[r2SCAN] hexagonal Gd2O3 (space group P-3m1), at 600 K: median mean free path of heat carriers = 4.4 nm, median v_g of heat-carrying phonons = 3.0 km s⁻¹, τ_median of heat-conducting phonons = 1.8 ps
[r²SCAN+rVV10] orthorhombic rubidium gold oxide (Rb5Au3O2) (space group #55), at 300 kelvin: median mean free path of heat carriers = 4.5 nm, median v_g of heat-carrying phonons = 1.1 km s⁻¹, τ_median of heat-conducting phonons = 4.6 ps
[r2SCAN] rhombohedral Cs2I6O18Sn (space group #148), at 600 kelvin: median mean free path of heat carriers = 7.0 nm, median v_g of heat-carrying phonons = 1.8 km s⁻¹, τ_median of heat-conducting phonons = 3.9 ps
[r2SCAN] orthorhombic zinc tantalum nitride (Zn2TaN3) (space group #36), at 300 kelvin: median mean free path of heat carriers = 120 nm, median v_g of heat-carrying phonons = 2.6 km s⁻¹, τ_median of heat-conducting phonons = 41 ps
[r²SCAN+rVV10] GeP2Se6 (space group R3), at 300 K: median mean free path of heat carriers = 48 nm, median v_g of heat-carrying phonons = 2.0 km s⁻¹, τ_median of heat-conducting phonons = 19 ps
[r2SCAN] BaPtTeO6 (space group P312), at 300 K: median mean free path of heat carriers = 29 nm, median v_g of heat-carrying phonons = 2.4 km s⁻¹, τ_median of heat-conducting phonons = 14 ps
[r2SCAN] rhombohedral yttrium scandium indium sulfide (Y2ScInS6) (space group #146), at 600 kelvin: median mean free path of heat carriers = 19 nm, median v_g of heat-carrying phonons = 2.4 km s⁻¹, τ_median of heat-conducting phonons = 6.3 ps
[r2SCAN] tetragonal GeMgN2 (space group #122), at 600 kelvin: median mean free path of heat carriers = 62 nm, median v_g of heat-carrying phonons = 4.5 km s⁻¹, τ_median of heat-conducting phonons = 13 ps